{"compound": "Ag2AuZn8", "space_group": "C2/m", "method": "DFT-r2SCAN", "imaginary part of the interband dielectric function at 0.5 eV": 103, "imaginary part of the interband dielectric function at 0.75 eV": 66, "imaginary part of the interband dielectric function at 1 eV": 51, "imaginary part of the interband dielectric function at 1.25 eV": 38, "imaginary part of the interband dielectric function at 1.5 eV": 34, "imaginary part of the interband dielectric function at 2 eV": 26}
{"compound": "cobalt indium sulfide (Co4InS8)", "space_group": "No. 216", "method": "DFT-r2SCAN", "imaginary part of the interband dielectric function at 3 eV": 9.5, "imaginary part of the interband dielectric function at 5 eV": 4.9}
{"compound": "Ba3Au4Bi2 intermetallic", "space_group": "No. 12", "method": "r2SCAN+rVV10", "imaginary part of the interband dielectric function at 3 eV": 7.3, "imaginary part of the interband dielectric function at 5 eV": 6.7}
{"compound": "Mg4Rh3Au intermetallic", "space_group": "No. 166", "method": "DFT-r2SCAN", "imaginary part of the interband dielectric function at 3 eV": 8.1, "imaginary part of the interband dielectric function at 5 eV": 4.3}
{"compound": "BaGaSbF", "space_group": "P4/nmm", "method": "r2SCAN+rVV10", "imaginary part of the interband dielectric function at 3 eV": 6.3, "imaginary part of the interband dielectric function at 5 eV": 8.6}
{"compound": "AgZnIn", "space_group": "P3m1", "method": "DFT-r2SCAN", "imaginary part of the interband dielectric function at 3 eV": 6.0, "imaginary part of the interband dielectric function at 5 eV": 2.1}
{"compound": "MgNiAl4 intermetallic", "space_group": "No. 63", "method": "DFT-r2SCAN", "imaginary part of the interband dielectric function at 0.5 eV": 88, "imaginary part of the interband dielectric function at 0.75 eV": 73, "imaginary part of the interband dielectric function at 1 eV": 52, "imaginary part of the interband dielectric function at 1.25 eV": 38, "imaginary part of the interband dielectric function at 1.5 eV": 37, "imaginary part of the interband dielectric function at 2 eV": 30}
{"compound": "Y2Pt5Cu2Ga", "space_group": "P4/mbm", "method": "DFT-r2SCAN", "imaginary part of the interband dielectric function at 3 eV": 11, "imaginary part of the interband dielectric function at 5 eV": 7.3}
{"compound": "Mg4Zn3In intermetallic", "space_group": "No. 123", "method": "DFT-r2SCAN", "imaginary part of the interband dielectric function at 3 eV": 7.9, "imaginary part of the interband dielectric function at 5 eV": 1.2}
{"compound": "niobium telluride (NbTe3)", "space_group": "No. 63", "method": "r2SCAN+rVV10", "imaginary part of the interband dielectric function at 0.5 eV": 33, "imaginary part of the interband dielectric function at 0.75 eV": 21, "imaginary part of the interband dielectric function at 1 eV": 12, "imaginary part of the interband dielectric function at 1.25 eV": 9.2, "imaginary part of the interband dielectric function at 1.5 eV": 8.9, "imaginary part of the interband dielectric function at 2 eV": 11}
{"compound": "thulium scandium indium telluride (TmScIn2Te4)", "space_group": "No. 10", "method": "r2SCAN+rVV10", "imaginary part of the interband dielectric function at 3 eV": 16, "imaginary part of the interband dielectric function at 5 eV": 9.1}
{"compound": "SnSb", "space_group": "Cmcm", "method": "r2SCAN+rVV10", "imaginary part of the interband dielectric function at 0.5 eV": 30, "imaginary part of the interband dielectric function at 0.75 eV": 18, "imaginary part of the interband dielectric function at 1 eV": 24, "imaginary part of the interband dielectric function at 1.25 eV": 29, "imaginary part of the interband dielectric function at 1.5 eV": 32, "imaginary part of the interband dielectric function at 2 eV": 22}
{"compound": "tantalum molybdenum gallium carbide (TaMoGaC)", "space_group": "No. 164", "method": "DFT-r2SCAN", "imaginary part of the interband dielectric function at 3 eV": 20, "imaginary part of the interband dielectric function at 5 eV": 7.7}
{"compound": "LaZn2Ge2", "space_group": "I4/mmm", "method": "DFT-r2SCAN", "imaginary part of the interband dielectric function at 3 eV": 18, "imaginary part of the interband dielectric function at 5 eV": 9.4}
{"compound": "CoGe2", "space_group": "C2/m", "method": "DFT-r2SCAN", "imaginary part of the interband dielectric function at 3 eV": 23, "imaginary part of the interband dielectric function at 5 eV": 15}
{"compound": "PdAl2 intermetallic", "space_group": "No. 225", "method": "DFT-r2SCAN", "imaginary part of the interband dielectric function at 3 eV": 2.8, "imaginary part of the interband dielectric function at 5 eV": 6.1}
{"compound": "BaLaPd4Sn2 intermetallic", "space_group": "No. 187", "method": "DFT-r2SCAN", "imaginary part of the interband dielectric function at 0.5 eV": 32, "imaginary part of the interband dielectric function at 0.75 eV": 22, "imaginary part of the interband dielectric function at 1 eV": 15, "imaginary part of the interband dielectric function at 1.25 eV": 8.1, "imaginary part of the interband dielectric function at 1.5 eV": 6.6, "imaginary part of the interband dielectric function at 2 eV": 7.5}
{"compound": "SrIr2GeSi", "space_group": "P4/nmm", "method": "DFT-r2SCAN", "imaginary part of the interband dielectric function at 3 eV": 9.9, "imaginary part of the interband dielectric function at 5 eV": 5.4}
{"compound": "TaRhPtCu intermetallic", "space_group": "No. 119", "method": "DFT-r2SCAN", "imaginary part of the interband dielectric function at 3 eV": 21, "imaginary part of the interband dielectric function at 5 eV": 12}
{"compound": "LaNiAgSn2 intermetallic", "space_group": "No. 129", "method": "DFT-r2SCAN", "imaginary part of the interband dielectric function at 0.5 eV": 41, "imaginary part of the interband dielectric function at 0.75 eV": 30, "imaginary part of the interband dielectric function at 1 eV": 23, "imaginary part of the interband dielectric function at 1.25 eV": 16, "imaginary part of the interband dielectric function at 1.5 eV": 16, "imaginary part of the interband dielectric function at 2 eV": 15}
{"compound": "Au5Al intermetallic", "space_group": "No. 12", "method": "DFT-r2SCAN", "imaginary part of the interband dielectric function at 0.5 eV": 69, "imaginary part of the interband dielectric function at 0.75 eV": 50, "imaginary part of the interband dielectric function at 1 eV": 37, "imaginary part of the interband dielectric function at 1.25 eV": 23, "imaginary part of the interband dielectric function at 1.5 eV": 15, "imaginary part of the interband dielectric function at 2 eV": 8.5}
{"compound": "thallium protactinium sulfide (Tl5PaS6)", "space_group": "No. 12", "method": "r2SCAN+rVV10", "imaginary part of the interband dielectric function at 3 eV": 9.1, "imaginary part of the interband dielectric function at 5 eV": 11}
{"compound": "RhZn5 intermetallic", "space_group": "No. 189", "method": "DFT-r2SCAN", "imaginary part of the interband dielectric function at 3 eV": 17, "imaginary part of the interband dielectric function at 5 eV": 6.4}
{"compound": "terbium copper antimonide (TbCuSb2)", "space_group": "No. 129", "method": "DFT-r2SCAN", "imaginary part of the interband dielectric function at 3 eV": 19, "imaginary part of the interband dielectric function at 5 eV": 8.8}
{"compound": "Mn5Ga2Si", "space_group": "I4/mmm", "method": "DFT-r2SCAN", "imaginary part of the interband dielectric function at 0.5 eV": 45, "imaginary part of the interband dielectric function at 0.75 eV": 40, "imaginary part of the interband dielectric function at 1 eV": 28, "imaginary part of the interband dielectric function at 1.25 eV": 22, "imaginary part of the interband dielectric function at 1.5 eV": 20, "imaginary part of the interband dielectric function at 2 eV": 21}
{"compound": "La2C2Cl", "space_group": "No. 15", "method": "DFT-r2SCAN", "imaginary part of the interband dielectric function at 0.5 eV": 7.0, "imaginary part of the interband dielectric function at 0.75 eV": 2.5, "imaginary part of the interband dielectric function at 1 eV": 3.6, "imaginary part of the interband dielectric function at 1.25 eV": 14, "imaginary part of the interband dielectric function at 1.5 eV": 18, "imaginary part of the interband dielectric function at 2 eV": 9.1}
{"compound": "hafnium copper germanide (Hf2CuGe)", "space_group": "No. 11", "method": "DFT-r2SCAN", "imaginary part of the interband dielectric function at 0.5 eV": 55, "imaginary part of the interband dielectric function at 0.75 eV": 36, "imaginary part of the interband dielectric function at 1 eV": 22, "imaginary part of the interband dielectric function at 1.25 eV": 21, "imaginary part of the interband dielectric function at 1.5 eV": 17, "imaginary part of the interband dielectric function at 2 eV": 13}
{"compound": "InAg2GeS4", "space_group": "No. 82", "method": "DFT-r2SCAN", "imaginary part of the interband dielectric function at 0.5 eV": 0.00, "imaginary part of the interband dielectric function at 0.75 eV": 0.00, "imaginary part of the interband dielectric function at 1 eV": 0.00, "imaginary part of the interband dielectric function at 1.25 eV": 2.2, "imaginary part of the interband dielectric function at 1.5 eV": 2.5, "imaginary part of the interband dielectric function at 2 eV": 2.1}
{"compound": "Ca2RuGa6 intermetallic", "space_group": "No. 164", "method": "DFT-r2SCAN", "imaginary part of the interband dielectric function at 0.5 eV": 75, "imaginary part of the interband dielectric function at 0.75 eV": 73, "imaginary part of the interband dielectric function at 1 eV": 55, "imaginary part of the interband dielectric function at 1.25 eV": 50, "imaginary part of the interband dielectric function at 1.5 eV": 39, "imaginary part of the interband dielectric function at 2 eV": 22}
{"compound": "Ta4Ru5In intermetallic", "space_group": "No. 123", "method": "DFT-r2SCAN", "imaginary part of the interband dielectric function at 0.5 eV": 59, "imaginary part of the interband dielectric function at 0.75 eV": 43, "imaginary part of the interband dielectric function at 1 eV": 27, "imaginary part of the interband dielectric function at 1.25 eV": 21, "imaginary part of the interband dielectric function at 1.5 eV": 16, "imaginary part of the interband dielectric function at 2 eV": 19}
{"compound": "Sr2NiZn3", "space_group": "Pmm2", "method": "DFT-r2SCAN", "imaginary part of the interband dielectric function at 3 eV": 5.0, "imaginary part of the interband dielectric function at 5 eV": 2.2}
{"compound": "CaPdZnAl intermetallic", "space_group": "No. 160", "method": "DFT-r2SCAN", "imaginary part of the interband dielectric function at 3 eV": 3.5, "imaginary part of the interband dielectric function at 5 eV": 5.2}